First-principles data

MgCdTe₂ (space group P4̄m2, tetragonal)
functional: NEVPT2
ligand-field excitation energy to the ⁴T_1(F) state of cobalt(II): 0.613 eV
Co²⁺ ⁴A_2 → ⁴T_1(P) transition energy: 2.22 eV

Cd2ZnSe2S (space group Cmc21)
functional: NEVPT2
ligand-field excitation energy to the ⁴T_1(F) state of cobalt(II): 0.747 eV
Co²⁺ ⁴A_2 → ⁴T_1(P) transition energy: 2.29 eV

CdZnSi₂P₄ (space group I4̄, tetragonal)
functional: NEVPT2
ligand-field excitation energy to the ⁴T_1(F) state of cobalt(II): 1.023 eV
Co²⁺ ⁴A_2 → ⁴T_1(P) transition energy: 2.44 eV

chalcopyrite CdSnP2 (space group I-42d)
functional: NEVPT2
ligand-field excitation energy to the ⁴T_1(F) state of cobalt(II): 0.962 eV
Co²⁺ ⁴A_2 → ⁴T_1(P) transition energy: 2.40 eV

Mg₂SnGeP₄ (space group I4̄, tetragonal)
functional: NEVPT2
ligand-field excitation energy to the ⁴T_1(F) state of cobalt(II): 1.034 eV
Co²⁺ ⁴A_2 → ⁴T_1(P) transition energy: 2.44 eV

chalcopyrite ZnSiP₂ (space group I4̄2d, tetragonal)
functional: NEVPT2
ligand-field excitation energy to the ⁴T_1(F) state of cobalt(II): 1.15 eV
Co²⁺ ⁴A_2 → ⁴T_1(P) transition energy: 2.50 eV

Cd₃BeS₄ (space group I4̄2m, tetragonal)
functional: NEVPT2
ligand-field excitation energy to the ⁴T_1(F) state of cobalt(II): 0.765 eV
Co²⁺ ⁴A_2 → ⁴T_1(P) transition energy: 2.31 eV

Zn₂AlO₂N (space group Cmc2₁, orthorhombic)
functional: NEVPT2
ligand-field excitation energy to the ⁴T_1(F) state of cobalt(II): 0.855 eV
Co²⁺ ⁴A_2 → ⁴T_1(P) transition energy: 2.41 eV

NaMgP (space group P4/nmm)
functional: NEVPT2
ligand-field excitation energy to the ⁴T_1(F) state of cobalt(II): 0.645 eV
Co²⁺ ⁴A_2 → ⁴T_1(P) transition energy: 2.18 eV

MgZnO₂ (space group Pna2₁, orthorhombic)
functional: NEVPT2
ligand-field excitation energy to the ⁴T_1(F) state of cobalt(II): 0.882 eV
Co²⁺ ⁴A_2 → ⁴T_1(P) transition energy: 2.45 eV

Cd₄BeTe₅ (space group I4̄, tetragonal)
functional: NEVPT2
ligand-field excitation energy to the ⁴T_1(F) state of cobalt(II): 0.619 eV
Co²⁺ ⁴A_2 → ⁴T_1(P) transition energy: 2.22 eV